| crystal | symmetry | method | result |
|---|---|---|---|
| tetragonal SmCo9Si4 | #140 | r²SCAN | ε″ (interband, 0.5 eV) 83; ε″ (interband, 0.75 eV) 70; ε″ (interband, 1 eV) 39; ε″ (interband, 1.25 eV) 31; ε″ (interband, 1.5 eV) 27; ε″ (interband, 2 eV) 19 |
| Cs5Pt2At | I4/mcm | r²SCAN | average Bader charge of Cs 0.70 e; average Bader charge of Pt -1.33 e; average Bader charge of At -0.81 e |
| rhombohedral Li2PbTeO6 | #146 | r²SCAN | basal-plane hole effective mass 5.4 m_0; hole mass parallel to the c-axis 3.9 m_0 |
| trigonal Mg2NiI6 | #162 | r2SCAN+U+rVV10 | average Bader charge of Mg 1.67 e; average Bader charge of Ni 0.81 e; average Bader charge of I -0.69 e |